* the gas-phase protolysis Ta(OH)3I2 + H2O → Ta(OH)4I + HI: ωB97X-D3(BJ) Ta–I interatomic distance for the bond that reacts in the first reactant 2.64 angstrom, Mayer bond order of the reacting Ta-I bond in the first reactant 1.11, Hirshfeld stockholder charge of the first reactant's tantalum atom 0.68 e, internuclear distance of the reacting H–O bond in the second reactant 0.96 angstrom, Mayer bond order of the second reactant's reacting hydrogen–oxygen bond 1.00